Simulation summary

InGa₂SbAs₂ (Cm) / DFT (LDA) / volume per atom 25.6 Å³ per atom